DFT-r2SCAN predicts that 2H-WSe2 (P63/mmc) (remark: the highest polar mode's) has a TO phonon frequency at Γ of 307 cm-1.

HSE06+D3 predicts that kalininite (zinc thiochromite) (remark: D3 may have made this false; the highest polar mode's) has a TO phonon frequency at Γ of 391 cm-1.

r2SCAN+rVV10 gives delafossite cuprous ferrite (remark: the highest polar mode's) a TO phonon frequency at Γ of 624 cm-1.

revPBE+D3 gives rock salt lanthanum monosulfide (#225) a TO phonon frequency at Γ of 273 cm-1.

r2SCAN0 predicts that LaVO4 (P21/c) (remark: the highest polar mode's) has a TO phonon frequency at Γ of 928 cm-1.

In the lab, InSb (F-43m) shows a zone-centre TO phonon of 22.9 meV, or 185 cm⁻¹ (zinc blende, single crystal, 300 K). HSE06+D3 predicts that indium antimonide has a TO phonon frequency at Γ of 188 cm-1.

DFT-r2SCAN predicts that GdFeO3 (Pnma) (remark: the highest polar mode's) has a TO phonon frequency at Γ of 534 cm-1.

In the lab, CeO2 (Fm-3m) shows a zone-centre TO phonon of 283 cm⁻¹ (fluorite, ceramic, F1u mode, IR reflectivity fit). AM05 predicts that ceria (CeO2) has a TO phonon frequency at Γ of 271 cm-1.

Experiment gives EuTe (Fm-3m) a zone-centre TO phonon of 111.7 cm⁻¹ (2 K, IR measurements). DFT (LDA) gives rock salt europium telluride a TO phonon frequency at Γ of 131 cm-1.

DFT-HSE06 predicts that 2H-SnS2 (P-3m1) (remark: the highest polar mode's) has a TO phonon frequency at Γ of 355 cm-1.

In the lab, YbS (Fm-3m) shows a zone-centre TO phonon of 203 cm⁻¹ (77 K, IR). PBE0 predicts that rock-salt YbS (Fm-3m) has a TO phonon frequency at Γ of 185 cm-1.

r2SCAN0 gives Ruddlesden-Popper strontium orthotitanate (#139) (remark: the highest polar mode's) a TO phonon frequency at Γ of 562 cm-1.